formula	case	theory	remark	adsorbate-induced vacuum level shift relative to the adsorbate-free surface [eV]
SiO2 (amorphous, dried, strained and exposed Si, free OH: 1.4/nm²)	intact adsorbed HexSH, θ = 0.69 nm⁻²	r²SCAN on r²SCAN+rVV10 geometries	one small patch, and a learned potential made the glass; the surface is metastable, as it has a lower form	-0.73